{"formula": "otherwise clean Si(001)-2×1 with rebonded SB steps", "case": "reaction Cl* + H* → HCl(g) (recombinative desorption) at two neighbouring rebonded atoms at a step's foot (Si-Cl and Ge-H), 4.73 nm² cell", "xc": "r2SCAN+rVV10", "remark": "this method missed its lab check on barriers; a structure isn't fully relaxed; no saddle was found; the steps were kept buckled, though a level form with spins is lower in some methods", "activation barrier [eV]": 2.62}